| Formula | Symmetry | Theory | Number of electrons in occupied 3d states per Ti atom | E_F-referenced center of mass of the occupied Ti 3d partial DOS [eV] | Number of electrons in occupied 3d states per V atom | E_F-referenced center of mass of the occupied V 3d partial DOS [eV] | Number of electrons in occupied 4d states per Mo atom | E_F-referenced center of mass of the occupied Mo 4d partial DOS [eV] |
|---|---|---|---|---|---|---|---|---|
| TiV₃Mo₃ | P1̄ | r2SCAN meta-GGA | 2.9 | -1.59 | 3.9 | -1.48 | 5.4 | -2.23 |